{"formula": "vacuum-separated Hf0.5Zr0.5O2 (011) slab containing 8 cation planes and constructed from the non-centrosymmetric orthorhombic structure (space group Pca2_1)", "case": "polar axis c, Hf and Zr in alternate planes, bare", "xc": "HSE06 on r²SCAN+rVV10 geometries", "remark": "not checked against measurements", "energy of the crystal that it was cut from relative to the bulk monoclinic (P21/c) phase [meV per cation]": 66.5}
{"formula": "a free-standing (101) film of 5 cation layers cut from polar orthorhombic (Pca21) ZrO2", "case": "polar axis c, bare", "xc": "r²SCAN on r²SCAN+rVV10 geometries", "remark": "not checked against measurements", "energy of the crystal that it was cut from relative to the bulk monoclinic (P21/c) phase [meV per cation]": 50.0}